Simulation summary

Within WC, Y2ZnIn (space group P4/mmm) is found to have a density of states within about 0.2 eV of the Fermi level of 0.742 states/eV per atom and a mean Fermi velocity of 3.145 10⁵ m/s. ordered Sn2.5Ge0.5C2 (space group I-4m2) was studied in r²SCAN, where its density of states within about 0.2 eV of the Fermi level equals 0.095 states/eV per atom. Within DFT-LDA, Ta2Si (space group P4/nmm) is found to have a density of states within about 0.2 eV of the Fermi level of 0.481 states/eV per atom. Within GGA-PBEsol, Ru2Si (space group Fm-3m) is found to have a density of states within about 0.2 eV of the Fermi level of 1.103 states/eV per atom and a mean Fermi velocity of 4.994 10⁵ m/s.